{"compound": "gas-phase reaction ZnMe(OiPr) → ZnMe(OH) + propene", "method": "r2SCAN-D4//PBE0-D3(BJ)", "remark": "not checked against measurements", "ΔrH(298 K) [kJ/mol]": 60.9}
{"compound": "gas-phase reaction Al(CH3CH(CH2)CH3)F2 → Al(CH3CH(CH2)CH3)F + F", "method": "r2SCAN-D4//PBE0-D3(BJ)", "remark": "not checked against measurements", "heat of reaction, ΔH, at 298 K [kJ/mol]": 646.8}
{"compound": "gas-phase reaction InH2(vinyl) → InH + C2H4", "method": "PBE0-D3(BJ)", "remark": "not checked against measurements", "ΔrH(298 K) [kJ/mol]": -10.7, "reaction entropy at 298 K and 1 bar [J/(mol K)]": 116}
{"compound": "gas-phase reaction HCl + Si(OCH3)(OSiH3)3 → Si(OH)(OSiH3)3 + CH3Cl", "system": "second reactant: a molecular model of a methoxy group; surface modeled: silica", "method": "PW6B95-D3(BJ)//ωB97X-D3(BJ)", "remark": "not checked against measurements", "reaction enthalpy ΔHr (298 K) [kJ/mol]": -22.6}
{"compound": "the gas-phase reaction ZnCl(NHEt) → ZnHCl + HN=CHMe", "method": "CCSD(T)//PBE0-D3(BJ)", "remark": "not checked against measurements", "ΔrH(298 K) [kJ/mol]": 98.3}
{"compound": "the gas-phase reaction CH3CH2OH → CH2OH + CH3", "method": "r2SCAN+rVV10//PBE0-D3(BJ)", "remark": "not checked against measurements", "heat of reaction, ΔH, at 298 K [kJ/mol]": 330.5}
{"compound": "gas-phase reaction RuO4 + Si(OH)(OSiH3)3 → RuO3(OSi(OSiH3)3)(OH)", "system": "second reactant: a molecular model of a lone silanol; surface modeled: silica", "method": "r2SCAN-D4//ωB97X-D3(BJ)", "remark": "not checked against measurements; a species has a lower, rearranged form", "reaction enthalpy ΔHr (298 K) [kJ/mol]": 80.6}
{"compound": "gas-phase reaction TiCl3(OtBu) → TiCl3(OH) + Me2C=CH2", "method": "CCSD(T)//PBE0-D3(BJ)", "remark": "not checked against measurements", "ΔrH(298 K) [kJ/mol]": 101.6}
{"compound": "gas-phase reaction InH2(OMe) → InH3 + HCHO", "method": "r2SCAN-D4//PBE0-D3(BJ)", "remark": "not checked against measurements", "ΔrH(298 K) [kJ/mol]": 131.8}
{"compound": "gas-phase reaction TiCpH(OMe)2 → TiCp(OMe) + MeOH", "method": "r2SCAN-D4//PBE0-D3(BJ)", "remark": "not checked against measurements", "ΔrH(298 K) [kJ/mol]": 256.7}
{"compound": "gas-phase oxidative addition CoCp(CO) + SiH2Cl2 → CoH(SiHCl2)Cp(CO)", "method": "PW6B95-D3(BJ)//ωB97X-D3(BJ)", "remark": "the same calculation in ωB97M-V missed its lab check on transition metals' reaction enthalpies", "reaction enthalpy ΔHr (298 K) [kJ/mol]": -82.7}
{"compound": "gas-phase formation of Al(SiH3)(CH3)2 and CH4 from Al(CH3)3 and SiH4 by silylation", "method": "ωB97M-V//ωB97X-D3(BJ)", "remark": "not checked against measurements", "reaction enthalpy ΔHr (298 K) [kJ/mol]": 3.6, "Gibbs free energy change for the reaction at 100 °C and 1 bar [kJ/mol]": -1.5, "Gibbs free energy change for the reaction at 200 °C and 1 bar [kJ/mol]": -2.7, "Gibbs free energy change for the reaction at 300 °C and 1 bar [kJ/mol]": -3.9, "Gibbs free energy change for the reaction at 400 °C and 1 bar [kJ/mol]": -5.0}
{"compound": "the gas-phase reaction HfI4 → HfI3 + I", "method": "r2SCAN+rVV10//PBE0-D3(BJ)", "remark": "not checked against measurements", "heat of reaction, ΔH, at 298 K [kJ/mol]": 353.2}
{"compound": "the gas-phase reaction SiEt(OMe)3 → SiH(OMe)3 + C2H4", "method": "PBE0-D3(BJ)", "remark": "not checked against measurements", "ΔrH(298 K) [kJ/mol]": 150.3, "reaction entropy at 298 K and 1 bar [J/(mol K)]": 158}
{"compound": "gas-phase reaction P(OiPr)3 + NH3 → P(NH2)(OiPr)2 + iPrOH", "method": "ωB97M-V//PBE0-D3(BJ)", "remark": "not checked against measurements", "ΔrH(298 K) [kJ/mol]": 43.1, "reaction Gibbs energy, ΔrG, at T = 298 K and p = 1 bar [kJ/mol]": 32, "reaction Gibbs energy, ΔrG, at T = 500 K and p = 1 bar [kJ/mol]": 21, "reaction Gibbs energy, ΔrG, at T = 700 K and p = 1 bar [kJ/mol]": 10}
{"compound": "gas-phase reaction TeI2 + NH3 → TeI(NH2) + HI", "method": "PBE0-D3(BJ)", "remark": "not checked against measurements", "ΔrH(298 K) [kJ/mol]": 87.2, "reaction entropy at 298 K and 1 bar [J/(mol K)]": 0}
{"compound": "gas-phase reaction MoOF4 → MoOF3 + F", "method": "PBE0-D3(BJ)", "heat of reaction, ΔH, at 298 K [kJ/mol]": 419.2, "reaction entropy at 298 K and 1 bar [J/(mol K)]": 174}
{"compound": "gas-phase reaction Al(N(CH3)2)2Br → Al(N(CH3)2)Br + N(CH3)2", "method": "optB88-vdW//PBE0-D3(BJ)", "remark": "not checked against measurements", "heat of reaction, ΔH, at 298 K [kJ/mol]": 349.9}
{"compound": "the gas-phase oxidative addition Rh(acac)(cod) + NH3 → RhH(acac)(NH2)(cod)", "system": "acac: acetylacetonate, cod: 1,5-cyclooctadiene", "method": "PW6B95-D3(BJ)//ωB97X-D3(BJ)", "remark": "the same calculation in ωB97M-V missed its lab check on transition metals' reaction enthalpies; a species has a lower, rearranged form", "reaction enthalpy ΔHr (298 K) [kJ/mol]": 128.5}
{"compound": "AlH(CH3)2 + SiH2Cl2 → Al(CH3)2Cl + SiH3Cl (gas-phase ligand exchange)", "method": "r2SCAN-D4//ωB97X-D3(BJ)", "remark": "not checked against measurements", "reaction enthalpy ΔHr (298 K) [kJ/mol]": -80.4}
{"compound": "insertion reaction TaF5 + SiF2 → Ta(SiF3)F4 in the gas phase", "method": "r2SCAN-D4//ωB97X-D3(BJ)", "remark": "the same calculation in ωB97M-V missed its lab check on transition metals' reaction enthalpies", "reaction enthalpy ΔHr (298 K) [kJ/mol]": -108.7}
{"compound": "gas-phase reaction Al(OtBu)3 → Al(OH)(OtBu)2 + Me2C=CH2", "method": "ωB97M-V//PBE0-D3(BJ)", "remark": "not checked against measurements", "ΔrH(298 K) [kJ/mol]": 63.5, "reaction Gibbs energy, ΔrG, at T = 298 K and p = 1 bar [kJ/mol]": 5, "reaction Gibbs energy, ΔrG, at T = 500 K and p = 1 bar [kJ/mol]": -38, "reaction Gibbs energy, ΔrG, at T = 700 K and p = 1 bar [kJ/mol]": -81}
{"compound": "gas-phase reaction Al(CH3CH(CH3)O)(N(CH3)2)2 → Al(N(CH3)2)2(CH3CHO) + CH3", "method": "ωB97M-V//PBE0-D3(BJ)", "remark": "not checked against measurements", "heat of reaction, ΔH, at 298 K [kJ/mol]": 357.0}
{"compound": "gas-phase reaction SiH2Cl2 → SiCl2 + H2", "method": "r2SCAN+rVV10//PBE0-D3(BJ)", "remark": "not checked against measurements", "heat of reaction, ΔH, at 298 K [kJ/mol]": 156.6}
{"compound": "gas-phase reaction SiBr3CH3 → SiBr2CH3 + Br", "method": "RPBE//PBE0-D3(BJ)", "remark": "not checked against measurements", "heat of reaction, ΔH, at 298 K [kJ/mol]": 337.4}
{"compound": "gas-phase reaction Ru(cyclo[CHCHCHCHN])(EtCp) + SiH(NH2)3 → RuH(cyclo[CHCHCHCHN]) + Si(NH2)3(cyclo[C(CH2CH3)CHCHCHCH])", "system": "second reactant: a molecular model of a hydride on nitride; surface modeled: silicon nitride", "method": "r2SCAN-D4//ωB97X-D3(BJ)", "remark": "not checked against measurements", "reaction enthalpy ΔHr (298 K) [kJ/mol]": 344.1}
{"compound": "gas-phase reaction TeH(OSiMe3) → Te + SiMe3(OH)", "method": "ωB97M(2)//PBE0-D3(BJ)", "remark": "not checked against measurements; spin-orbit coupling is treated only roughly", "ΔrH(298 K) [kJ/mol]": 48.3}
{"compound": "gas-phase reaction ZrMe4 + H2S → ZrMe3(SH) + CH4", "method": "ωB97M(2)//PBE0-D3(BJ)", "remark": "not checked against measurements", "ΔrH(298 K) [kJ/mol]": -146.5}
{"compound": "the gas-phase insertion GeH4 + GeH2 → GeH3GeH3", "method": "CCSD(T)//ωB97X-D3(BJ)", "reaction enthalpy ΔHr (298 K) [kJ/mol]": -191.7}
{"compound": "the gas-phase reaction AlH2(iPr-amd) → AlH(CH3CH(CH3)NC(CH2)NCH(CH3)CH3) + H2", "system": "iPr-amd: N,N'-diisopropylacetamidinate", "method": "CCSD(T)//PBE0-D3(BJ)", "remark": "not checked against measurements", "heat of reaction, ΔH, at 298 K [kJ/mol]": 156.7}
{"compound": "the gas-phase silylation WF6 + SiHCl3 → W(SiCl3)F5 + HF", "method": "CCSD(T)//ωB97X-D3(BJ)", "remark": "not checked against measurements", "reaction enthalpy ΔHr (298 K) [kJ/mol]": 164.9}
{"compound": "gas-phase reaction NCCHO → HCN + CO", "method": "rev-vdW-DF2//PBE0-D3(BJ)", "remark": "not checked against measurements", "heat of reaction, ΔH, at 298 K [kJ/mol]": 3.5}